Computed values

PdAg4Au5 [P4/mmm] by r²SCAN → mean net atomic charge of Pd from Bader analysis 0.06 e, mean net atomic charge of Ag from Bader analysis 0.22 e, mean net atomic charge of Au from Bader analysis -0.19 e
La3AuN [Cmcm] by r²SCAN+rVV10 → average Bader volume of La 25.1 Å³, average Bader volume of Au 35.5 Å³, average Bader volume of N 15.7 Å³